Computed values

Q: What does hybrid DFT (HSE06) give for a (100) slab of GaBaSbF (#129) (9.6 Å thick film)?
A: The computed energy band gap is 0.56 eV.

Experiment gives bulk ScAl2 (C15 (Cu2Mg type), Fd-3m) a band gap of 0 eV (a metal, no gap).
Q: What does DFT (LDA) give for the (10-10) surface of ScAl2 (P63/mmc) (13.8 Å film)?
A: The computed energy band gap is 0.00 eV.

Q: What does r2SCAN+D3(BJ)-ATM give for a (010) slab of ordered In0.8Ga0.2As0.8Sb0.2 (#8) (8.6 Å thick film)?
A: The computed energy band gap is 1.21 eV.

Task: estimate the TASK result for a (11-20) slab of NiZrGe (#186) (8.1 Å thick film).
Answer: computed energy band gap 0.00 eV